Computed values

## thermal ALD of Ni onto the Ni(111) surface, Ni(EtCp)2 pulse then N2H4 pulse, doses: 10 Pa for 2 s then 100 Pa for 10 s, with 5 s purges
a mean-field microkinetic model on r2SCAN+rVV10//rev-vdW-DF2 (worse than guessing on published processes) results
remark: this model missed its lab check; the model has no sink for the precursor's carbon, so any that stays limits growth; no sign that the precursor is stable; saturation is unsure, as dense layers rebuild the surface
upper temperature limit of the ALD window (scanned from 50 to 400 °C): 400 °C

## thermal ALD of Ru on Ru(10-11) from Ru(EtCp)(dmpd), then O3, doses: 10 Pa for 2 s then 100 Pa for 10 s, with 5 s purges, dmpd: 2,4-dimethylpentadienyl
a mean-field microkinetic model on r2SCAN+rVV10//rev-vdW-DF2 (worse than guessing on published processes) results
remark: this model missed its lab check; the model has no sink for the precursor's carbon, so any that stays limits growth; no sign that the precursor is stable; saturation is unsure, as dense layers rebuild the surface
upper temperature limit of the ALD window (scanned from 50 to 400 °C): 400 °C

## thermal ALD of Cu on Cu(111) from Cu(hfac)2, then HI, then H2, doses: 10 Pa for 2 s then 100 Pa for 10 s then 100 Pa for 10 s, with 5 s purges, hfac: hexafluoroacetylacetonate
a mean-field microkinetic model on optB88-vdW//rev-vdW-DF2 (worse than guessing on published processes) results
remark: this model missed its lab check; the precursor already loosens a ligand as it lands; the model has no sink for the precursor's carbon, so any that stays limits growth; no sign that the precursor is stable; the window has gaps
upper temperature limit of the ALD window (scanned from 50 to 400 °C): 400 °C

## three-reactant thermal ALD of tungsten on the W(110) facet, with a WCl6 dose, then a CH3CH2I dose, then a H2 dose, doses: 10 Pa for 2 s then 100 Pa for 10 s then 100 Pa for 10 s, with 5 s purges
a mean-field microkinetic model on RPBE//rev-vdW-DF2 (worse than guessing on published processes) results
remark: this model missed its lab check; near this end, etching may be this functional's error
upper temperature limit of the ALD window (scanned from 50 to 400 °C): 350 °C

## thermal (plasma-free) ALD of Pt on Pt(111), Pt(CH2CHCH2)2 + O3 chemistry, doses: 10 Pa for 2 s then 100 Pa for 10 s, with 5 s purges
a mean-field microkinetic model on optB88-vdW//rev-vdW-DF2 (worse than guessing on published processes) results
remark: this model missed its lab check; the precursor already loosens a ligand as it lands; the model has no sink for the precursor's carbon, so any that stays limits growth; no sign that the precursor is stable; saturation is unsure, as dense layers rebuild the surface; near this end, growth that counts as self-limited may still rise with the dose
upper temperature limit of the ALD window (scanned from 50 to 400 °C): 300 °C

## thermal (plasma-free) ALD of Co on Co(0001), Co(CH2CHCH2)(CO)3 + H2O2 chemistry, doses: 10 Pa for 2 s then 100 Pa for 10 s, with 5 s purges
a mean-field microkinetic model on rev-vdW-DF2 (worse than guessing on published processes) results
remark: this model missed its lab check; may miss an oxide, with no Hubbard U; the model has no sink for the precursor's carbon, so any that stays limits growth; no sign that the precursor is stable; saturation is unsure, as dense layers rebuild the surface; the precursor may go on decomposing, so the real window may end far lower; the film may be impure
upper temperature limit of the ALD window (scanned from 50 to 400 °C): 400 °C